At the PBEsol ΔSCF on HSE06 geometries level, a Si atom (bonded to 3 O at 1.62 to 1.64 Å and 1 Si at 2.41 Å; 1.2 Å from the defect's centre; 2.6 Å into the amorphous SiO2 from the interface) at an O vacancy (charge 0; 3.4 Å into the amorphous SiO2 from the interface) in a stack of SiO2 film on the Si(110) substrate (remark: atoms' shifts narrowly missed their lab check; one small model of the interface; the frozen core made Si's shifts 12% too large in test molecules) shows a core-level Si 2p binding-energy shift (relative to the same atom without the defect) of -0.50 eV, an initial-state part of the Si 2p shift (relative to the same atom without the defect) of -0.10 eV and a final-state (screening) part of the Si 2p shift (relative to the same atom without the defect) of -0.40 eV.